Relaxed structures from a DFT study of these cases:
- the reaction Ge(hfac)2* + Hhfac(g) → Ge(hfac)3* + H* (on O) at a top Ge atom (originally bonded to 5 O) on bare rutile GeO2(110)
- a top Ge atom (originally bonded to 5 O) carrying 2 hfac (the surface has 2 H on its O atoms) on bare rutile GeO2(110)
- a top Ge atom (originally bonded to 5 O) carrying 3 hfac (the surface has 3 H on its O atoms) on bare rutile GeO2(110)

They can include metastable forms and reference structures, such as a clean host or a free molecule. Learned potentials proposed many of the starting structures, and made any amorphous part.

A slab (C15F18Ge64H6O134), relaxed in r2SCAN+rVV10 with the first 96 atoms held:
237
Lattice="13.0533 0 0 -5.9274 10.9367 0 0 0 32.5" pbc="T T F"
O 6.525 0 6
O 9.047 1.367 6
O 11.57 2.734 6
O 1.039 4.101 6
O 3.561 5.469 6
O 6.084 6.836 6
O 8.606 8.203 6
O -1.925 9.57 6
Ge 7.786 0.684 7.067
Ge 10.309 2.051 7.067
Ge -0.222 3.418 7.067
Ge 2.3 4.785 7.067
Ge 4.822 6.152 7.067
Ge 7.345 7.519 7.067
Ge -3.186 8.886 7.067
Ge -0.664 10.253 7.067
O 11.24 0.332 7.162
O 4.332 1.034 7.163
O 0.709 1.699 7.162
O 6.855 2.402 7.163
O 3.231 3.066 7.162
O 9.377 3.769 7.163
O 5.753 4.434 7.162
O -1.154 5.136 7.163
O 8.276 5.801 7.162
O 1.369 6.503 7.163
O -2.255 7.168 7.162
O 3.891 7.87 7.163
O 0.267 8.535 7.162
O 6.414 9.237 7.163
O 2.79 9.902 7.162
O -4.117 10.604 7.163
Ge 13.052 0 7.459
Ge 2.521 1.367 7.459
Ge 5.043 2.734 7.459
Ge 7.566 4.101 7.459
Ge 10.088 5.468 7.459
Ge -0.443 6.835 7.459
Ge 2.079 8.203 7.459
Ge 4.602 9.57 7.459
O 6.525 0 8.44
O 9.047 1.367 8.44
O 11.569 2.734 8.44
O 1.038 4.101 8.44
O 3.561 5.468 8.44
O 6.083 6.835 8.44
O 8.606 8.202 8.44
O -1.925 9.569 8.44
O 13.051 0 9.256
O 2.52 1.367 9.256
O 5.043 2.734 9.256
O 7.565 4.101 9.256
O 10.087 5.468 9.256
O -0.444 6.836 9.256
O 2.079 8.203 9.256
O 4.601 9.57 9.256
Ge 6.524 0 10.282
Ge 9.046 1.367 10.282
Ge 11.569 2.734 10.282
Ge 1.038 4.101 10.282
Ge 3.56 5.468 10.282
Ge 6.083 6.835 10.282
Ge 8.605 8.202 10.282
Ge -1.926 9.569 10.282
O 4.682 0.388 10.39
O 10.889 0.978 10.391
O 7.204 1.756 10.39
O 0.358 2.345 10.391
O 9.727 3.123 10.39
O 2.88 3.713 10.391
O -0.804 4.49 10.39
O 5.403 5.08 10.391
O 1.718 5.857 10.39
O 7.925 6.447 10.391
O 4.241 7.224 10.39
O -2.606 7.814 10.391
O 6.763 8.591 10.39
O -0.083 9.181 10.391
O -3.768 9.958 10.39
O 2.439 10.548 10.391
Ge 1.259 0.683 10.512
Ge 3.781 2.051 10.512
Ge 6.304 3.418 10.512
Ge 8.826 4.785 10.512
Ge -1.705 6.152 10.512
Ge 0.818 7.519 10.512
Ge 3.34 8.886 10.512
Ge 5.862 10.253 10.512
O 13.051 0 11.677
O 2.52 1.367 11.677
O 5.043 2.734 11.677
O 7.565 4.101 11.677
O 10.087 5.468 11.677
O -0.444 6.835 11.677
O 2.079 8.202 11.677
O 4.601 9.569 11.677
O 6.532 0.001 12.247
O 1.039 4.115 12.246
O 6.085 6.839 12.212
O 9.05 1.37 12.269
O 11.563 2.733 12.257
O 3.579 5.487 12.258
O 8.58 8.188 12.277
O -1.937 9.553 12.251
Ge 7.794 0.695 13.444
Ge -0.216 3.413 13.403
Ge 2.324 4.797 13.403
Ge -3.219 8.875 13.42
Ge -0.675 10.256 13.393
O 4.353 0.975 13.523
O 0.681 1.754 13.537
Ge 10.301 2.044 13.453
O 6.889 2.343 13.546
O 3.2 3.12 13.534
O 5.719 4.463 13.525
O -1.128 5.083 13.547
O 8.274 5.841 13.548
Ge 4.871 6.178 13.459
O 1.397 6.463 13.539
O -2.287 7.212 13.549
Ge 7.291 7.488 13.489
O 0.238 8.59 13.533
O 6.441 9.201 13.546
O 11.21 0.39 13.554
Ge 2.519 1.369 13.639
Ge 5.041 2.73 13.632
O 9.416 3.717 13.567
Ge 7.557 4.108 13.625
Ge 10.088 5.464 13.629
Ge -0.444 6.838 13.581
O 3.899 7.838 13.552
Ge 2.08 8.213 13.615
Ge 4.611 9.566 13.638
O 2.758 9.962 13.562
O -4.094 10.552 13.551
Ge 7.122 10.935 13.648
O 0.576 10.921 14.647
O 9.056 1.365 14.725
O -1.462 2.741 14.668
O 1.048 4.113 14.654
O 3.544 5.493 14.666
O 6.076 6.811 14.666
O 8.607 8.191 14.699
O -1.932 9.563 14.665
O -0.44 6.847 15.431
O 0.005 0.022 15.512
O 2.519 1.371 15.493
O 5.022 2.692 15.476
O 7.538 4.136 15.463
O 2.062 8.219 15.52
O 4.637 9.568 15.496
O -2.94 5.482 15.556
H 5.856 5.736 16.158
Ge 1.062 4.112 16.443
Ge 0.601 10.932 16.43
Ge -1.489 2.768 16.457
Ge 3.567 5.569 16.456
Ge 8.619 8.11 16.493
Ge -1.936 9.574 16.459
Ge 9.029 1.4 16.596
O 7.191 1.695 16.65
O 9.757 3.14 16.687
O -0.753 4.474 16.725
O 5.335 5.071 16.675
Ge -1.648 6.178 16.744
Ge 0.781 7.526 16.721
O -0.097 9.223 16.73
O 2.397 10.565 16.715
O 4.718 0.312 16.78
O 10.871 1.079 16.776
Ge 3.774 2.067 16.846
O 0.331 2.436 16.763
Ge 6.269 3.394 16.823
O 2.854 3.831 16.778
Ge 8.733 4.824 16.774
O 1.697 5.842 16.75
O -2.568 7.854 16.774
Ge 3.433 8.861 16.76
O -3.733 9.861 16.797
Ge 1.272 0.686 16.861
H 6.316 7.853 16.93
O 6.885 8.641 16.87
Ge 5.888 10.307 16.872
O 8.108 6.511 16.992
O 4.088 7.165 16.977
O 2.53 1.376 17.929
O 5.032 2.728 17.93
O 7.568 4.035 17.884
O -0.428 6.875 17.876
O 4.579 9.63 17.933
O -0.01 0.091 17.968
O -2.761 5.362 18.038
O 1.98 8.316 17.994
O 8.797 1.373 18.649
H 2.368 7.684 18.613
O 10.958 3.107 19.335
F 2.131 4.778 19.507
F -1.813 9.623 19.493
C 9.305 0.762 19.594
F 0.606 2.471 19.71
Ge -2.345 4.933 19.722
F 1.275 10.578 19.724
O -0.448 5.018 19.821
F 6.375 5.935 19.863
C 11.357 2.042 19.988
O 8.836 4.823 20.021
C 10.612 0.91 20.124
O -2.469 6.826 20.185
C 0.241 5.947 20.344
F 2.5 6.695 20.441
C 2.421 10.763 20.373
F 6.167 3.877 20.527
C 1.729 5.587 20.479
C -0.281 2.031 20.593
C -1.512 7.562 20.568
F 2.972 9.567 20.622
H 11.016 0.091 20.7
C -1.897 9.043 20.704
C 6.645 5.077 20.835
C -0.195 7.182 20.786
F 0.073 0.804 20.98
C 8.164 4.98 21.077
H 0.516 7.904 21.154
F -3.141 9.177 21.15
F -1.07 9.689 21.531
F 8.062 0.394 21.563
O -2.148 4.628 21.645
F -0.205 2.822 21.684
F 1.936 4.989 21.654
F 6.026 5.5 21.955
C 8.677 5.022 22.37
C 10.03 4.811 22.549
H 8.026 5.171 23.215
C -2.419 4.762 23.957
F -1.452 5.682 24.062
F -1.885 3.561 24.183
F 9.721 5.005 24.901
